Computed values

- Ga4Te3S in P3m1, -3% biaxial strain in the (0001) plane, other dimensions held: PBE+D3 energy difference ΔE with respect to the unstrained lattice 16.27 meV per atom, ⟨σ∥⟩ (tension positive) -3.140 GPa